Simulation summary

trigonal ZrTe2(0001) on a tetragonal FePt(101) substrate was studied in r²SCAN+rVV10, where its work per unit area to separate the interface into two free surfaces equals 1.07 J m⁻², its minimum interfacial distance equals 2.62 Å and its contact potential difference V_CPD equals 0.287 eV.